Calculated properties

GaN, Ga-site vacancy (VGa), charge -2, spin 1/2, about Cs symmetry, nucleus: Ga with 4 N at 1.95 to 1.96 Å, 3.49 Å from the atom with the most spin | PBEsol on HSE06 geometries (remark: the isotropic part lacks core polarization) | A_iso(⁶⁹Ga) -7.86 MHz | axial hyperfine coupling constant b of ⁶⁹Ga (with A∥ = a + 2b) 0.39 MHz
beta-Ga2O3, N–C defect pair (NO–CO), charge 0, spin 1/2, on the O site with 3 Ga at a mean 1.87 Å and the O site with 3 Ga at a mean 1.87 Å, about Cs symmetry, nucleus: Ga with 5 O at 1.95 to 2.21 Å and 1 C at 2.01 Å, 2.01 Å from the atom with the most spin | PBEsol on HSE06 geometries (remark: this charge is never the stable one; the isotropic part lacks core polarization) | A_iso(⁶⁹Ga) -115 MHz | axial hyperfine coupling constant b of ⁶⁹Ga (with A∥ = a + 2b) 1.40 MHz
ZnGaInO4 (P2/m, #10), vacancy–W defect pair (VZn–WIn), Ga and Zn ordered in rows, charge +2, spin 1/2, on the In site with 6 O at a mean 2.19 Å, about C1 symmetry, nucleus: Ga with 5 O at 1.87 to 2.18 Å, 1.87 Å from the atom with the most spin | r2SCAN on HSE06 geometries (remark: not fully relaxed; the isotropic part lacks core polarization; in a test radical the isotropic part was over 25% off the all-electron value) | A_iso(⁶⁹Ga) -102 MHz | axial hyperfine coupling constant b of ⁶⁹Ga (with A∥ = a + 2b) -0.97 MHz
GaAs, vacancy–O defect pair (VGa–OAs), charge -1, spin 1/2, about Cs symmetry, nucleus: Ga with 4 As at 2.43 to 2.48 Å, 2.43 Å from the atom with the most spin, mean of 2 alike | DD-PBE0 on HSE06 geometries (remark: rough, as it's sensitive to the k-mesh; the isotropic part lacks core polarization) | A_iso(⁶⁹Ga) -20.1 MHz | axial hyperfine coupling constant b of ⁶⁹Ga (with A∥ = a + 2b) 2.13 MHz